Calculated properties

SCAN+rVV10 gives orthorhombic ordered Sb2Se0.5Te2.5 (Imm2) a density of states within about 0.2 eV of the Fermi level of 0.639 states/eV per atom.
HSE06 gives orthorhombic Co6NiPd (Pmm2) (remark: doubtful: the cells may be in different spin or electronic states, so their differences needn't come from the stated change) a density of states within about 0.4 eV of the Fermi level of 0.319 states/eV per atom, a spin polarisation near the Fermi level of -31.21 % and a largest spin moment on one atom of 2.067 μB.
HSE06 predicts that In substituting for Sn in SnGe5Si2 (I-4) (20% In) has a calculated gap between filled and empty levels of 0.000 eV.
PBEsol gives cubic MgPtAs (F-43m) (remark: without LO-TO splitting) a top optical phonon of 265 cm-1.
r²SCAN gives the Cd_{Sr} defect (8-fold site) in orthorhombic SrHfO3 (Cmcm) (substituted fraction x = 1/8) (remark: doubtful: the cell's symmetry or starting geometry may have kept it from a lower structure) a substitution energy of 5.1 eV.
r2SCAN+D3(BJ) predicts that a sheet of ScCl (R-3m) (3 layers) has a density of states within about 0.2 eV of the Fermi level of 1.630 states/eV per atom.
PBEsol gives Cd substituting for Zn in ZnSnSb2 (I-42d) (1 in 8) a substitution energy of 0.2 eV.
HSE06 predicts that monoclinic LaBiO2Te (P2_1/m) has an energy of formation of -2.0 eV/atom.